compound & symmetry & system & theory & result & expt. \\
\hline
Re₂B & P6₃/mmc, hexagonal & - & optB86b-vdW & density 17.64 g cm⁻³; E_compound − E_competing phases 39 meV/atom; D(EF) 0.55 per eV per atom & - \\
TlInF₆ & R3̄, rhombohedral & - & r2SCAN meta-GGA & density 5.93 g cm⁻³; E_compound − E_competing phases 21 meV/atom; cohesive energy (E_coh) 3.60 eV/atom & - \\
YMnCo₄ & F4̄3m, cubic & - & r2SCAN meta-GGA & density 7.53 g cm⁻³; E_compound − E_competing phases 32 meV/atom; cohesive energy (E_coh) 4.48 eV/atom; D(EF) 1.10 per eV per atom & - \\
rhombohedral GaF₃ & - & no spin & r2SCAN meta-GGA & density 4.55 g cm⁻³; cohesive energy (E_coh) 4.23 eV/atom & GaF3 (R-3c): density = 4.47 g/cm³ (298 K), cohesive energy = 4.35 eV per atom (heats of formation) \\
CsTi2SbO6 & P21/m & - & r2SCAN meta-GGA & density 3.88 g cm⁻³; E_compound − E_competing phases 28 meV/atom; cohesive energy (E_coh) 5.59 eV/atom & - \\
BeB₆C & C2/m, monoclinic & - & r2SCAN meta-GGA & density 2.53 g cm⁻³; E_compound − E_competing phases -39 meV/atom; cohesive energy (E_coh) 6.26 eV/atom & - \\
Dy2O2Se & P-3m1 & - & r2SCAN meta-GGA & density 8.42 g cm⁻³; E_compound − E_competing phases -98 meV/atom & - \\
NiPt₅H₂ & P3̄m1, trigonal & no spin & r2SCAN meta-GGA & density 18.74 g cm⁻³; cohesive energy (E_coh) 4.62 eV/atom; D(EF) 1.051 per eV per atom & - \\
Cu3SeS2 & P-3m1 & - & r2SCAN meta-GGA & density 5.22 g cm⁻³; E_compound − E_competing phases 10 meV/atom; cohesive energy (E_coh) 3.61 eV/atom; D(EF) 0.30 per eV per atom & - \\
K₄PbGe₃ & P4̄3n, cubic & - & r2SCAN meta-GGA & density 3.46 g cm⁻³; E_compound − E_competing phases 13 meV/atom; cohesive energy (E_coh) 2.53 eV/atom & - \\
MgAg₄ & I4/m, tetragonal & - & r2SCAN meta-GGA & density 8.69 g cm⁻³; E_compound − E_competing phases 2 meV/atom; cohesive energy (E_coh) 2.74 eV/atom; D(EF) 0.27 per eV per atom & - \\
KAcS₂ & R3̄m, rhombohedral & - & r2SCAN+rVV10 & density 4.47 g cm⁻³; E_compound − E_competing phases -77 meV/atom; cohesive energy (E_coh) 4.92 eV/atom & - \\
half-Heusler HfCoBi & - & - & r2SCAN+rVV10 & density 12.91 g cm⁻³; E_compound − E_competing phases -55 meV/atom; cohesive energy (E_coh) 5.08 eV/atom & - \\
V₂O₄F & C2/m, monoclinic & - & r2SCAN+U+rVV10 & density 3.40 g cm⁻³; E_compound − E_competing phases 135 meV/atom & - \\
jadeite (NaAlSi₂O₆) & - & - & r2SCAN meta-GGA & density 3.34 g cm⁻³; E_compound − E_competing phases -6 meV/atom; cohesive energy (E_coh) 6.11 eV/atom & density = 3.34 g/cm³ (jadeite, specific gravity) \\
Eu₂Ag₆Zn₃In₈ & R3̄m, rhombohedral & - & r2SCAN meta-GGA & density 8.55 g cm⁻³; E_compound − E_competing phases 48 meV/atom; cohesive energy (E_coh) 2.60 eV/atom; D(EF) 0.27 per eV per atom & - \\